{"compound": "In8 Pd1 Sc2", "space_group": "P4/mmm", "method": "r²SCAN", "Pd–In nearest-neighbor distance [Å]": 2.76, "d_NN(In–In) [Å]": 3.09, "Sc–In nearest-neighbor distance [Å]": 3.15}
{"compound": "O12 Pa1 Y6", "space_group": "R-3", "method": "HSE", "calculated electronic band gap [eV]": 0.00}
{"compound": "ordered BaHf0.75Ti0.25O3", "space_group": "Amm2", "method": "HSE", "calculated electronic band gap E_g with SOC included [eV]": 4.50}
{"compound": "Ca4 Cd1 Te5", "space_group": "R-3m", "method": "r²SCAN+rVV10", "⟨q_Bader⟩(Ca) [e]": 1.47, "⟨q_Bader⟩(Cd) [e]": 0.77, "⟨q_Bader⟩(Te) [e]": -1.33}